Computed values

| crystal | theory | remark | d(Ta–O) at the transition state for the bond being cleaved [Å] | forming O-H bond distance at the TS [Å] | magnitude of the imaginary frequency at the transition state in the rigid-slab approximation [cm-1] | total net Bader charge of the adsorbed species in the TS geometry [e] | zero-point vibrational energy correction to the forward reaction barrier [eV] |
|---|---|---|---|---|---|---|---|
| the reaction Ta(CH3O)5* + H* → Ta(CH3O)4* + CH3OH* on Si-terminated TaSi2(10-12) | rev-vdW-DF2 | the saddle is only one stage's, and another may be higher; DFT didn't follow the whole path | 2.08 | 1.36 | 1064 | -0.97 | -0.05 |